Computed values

Au10CoNi (I4/mmm) by PBEsol (remark: not the ground state) -> bulk modulus 178 GPa
Ba₂AuP (R3̄m, rhombohedral) by PBEsol -> bulk modulus 30 GPa
MgZrIrMn (F4̄3m, cubic) by PET-OMat-S (machine-learned potential) -> bulk modulus 117 GPa
ZrNi₂Zn₃ (P6/mmm, hexagonal) by PET-OMat-S (machine-learned potential) -> bulk modulus 133 GPa
Ca₄H₆BrCl (C2/m, monoclinic) by BEEF-vdW -> bulk modulus 40 GPa
LaSnSbSe₆ (P312, trigonal) by MACE-MPA-0 (machine-learned potential) -> bulk modulus 47 GPa
Mg₃ZrIr₄ (P4/mmm, tetragonal) by PBEsol -> bulk modulus 173 GPa
ordered Mg₀.₂Zn₀.₈S (R3̄m, rhombohedral) by PBEsol -> bulk modulus 94 GPa
Nb₃WS₈ (R3̄m, rhombohedral) by BEEF-vdW -> bulk modulus 30 GPa
SrAgGaN (P4/nmm, tetragonal) by PET-MAD-S 1.6 (machine-learned potential) -> bulk modulus 71 GPa
CrAlF₆ (R3̄, rhombohedral) by HSE12s -> bulk modulus 35 GPa
LuCoZn (Imma, orthorhombic) by HSE06 -> bulk modulus 106 GPa